Crystal  Space group  Case  Theory  Result  lab value
V<sub>2</sub>CoNi<sub>2</sub>Si<sub>4</sub>  P3m1  point defect v<sub>Ni</sub> (q = 0) (next to 7 Si and 1 V), 36-site supercell, all Δμ = 0 relative to the elemental phases  DFT-PBEsol  formation energy 3.1 eV  -
(001)-oriented CsAlSe<sub>2</sub> surface  C2/c  11.1-Å-thick slab  DFT-HSE06  computed smallest direct gap 3.510 eV  -
In<sub>6</sub>As<sub>5</sub>Sb  P-4m2  -  HISS  computed widest gap near the Fermi level 0.661 eV; computed gap between filled and empty levels 0.661 eV  -
LaPt<sub>2</sub>Al<sub>3</sub>  P6/mmm  -  DFT-r2SCAN  lattice constant a 5.541 Å; lattice constant c 4.192 Å  -
(11-20)-oriented ordered Ga<sub>0.6</sub>Al<sub>0.4</sub>P<sub>0.4</sub>Sb<sub>0.6</sub> surface  R3m  8.3-Å-thick slab  DFT-HSE06  computed smallest direct gap 1.789 eV  -
MgCN2  I-42d  -  HSE12s  computed widest gap near the Fermi level 5.470 eV; computed gap between filled and empty levels 5.470 eV  -
SrZn<sub>4</sub>Ge<sub>3</sub>  P4/mmm  -  PET-MAD-S 1.6 (machine-learned potential)  shear modulus (Hill average) 29.55 GPa; Young's modulus (Hill average) 76.45 GPa; elastic constant C11 90.43 GPa; elastic constant C12 50.61 GPa; elastic constant C13 45.64 GPa; elastic constant C33 91.21 GPa  -
(010)-oriented ordered In<sub>0.8</sub>Al<sub>0.2</sub>N surface  Cm  6.9-Å-thick slab  DFT-HSE06  computed smallest direct gap 1.615 eV  -
FeIr<sub>2</sub>Pt  I-4m2  -  DFT-r2SCAN  lattice constant a 3.838 Å; lattice constant c 7.641 Å  -
MoP<sub>2</sub> (molybdenum diphosphide)  Cmc2<sub>1</sub>  point defect Ag<sub>Mo</sub>, 8.33% Ag doping  v2-sregTM  density of states within about 0.4 eV of the Fermi level 0.232 states/eV per atom  -
ordered BeCl<sub>1.5</sub>I<sub>0.5</sub>  Cm  point defect Ga<sub>Be</sub>, 1 in every 12 substituted  r2SCAN+D3(BJ)  substitution energy 2.3 eV  -
TaCoNi<sub>2</sub>  I-4m2  -  EAM (force field)  lowest optical phonon at the zone centre (negative if imaginary) 163.7 cm⁻¹  -
Ba2Au2Sn  Immm  (100) surface, 7.1 Å film  DFT-PBEsol  surface energy 0.6 J/m²  -
AuIn  P2<sub>1</sub>/m  point defect Au<sub>In</sub> (q = 0), 24-atom simulation cell  DFT-HSE06  density of states within about 0.4 eV of the Fermi level 0.286 states/eV per atom  -
(010)-oriented Mg<sub>2</sub>Ir<sub>2</sub>Al surface  Immm  5.6-Å-thick slab  WC  work function 3.9 eV  -
NaCl (sodium chloride)  -  (001) surface plane, 11.2-Å-thick slab  PBEsol+D3(BJ)  electron affinity 1.6 eV  NaCl (rock salt, Fm-3m): electron affinity = 0.5 eV (single crystal, from lowering of Na work function at Na colloids in NaCl, photoconductivity versus photoemission threshold)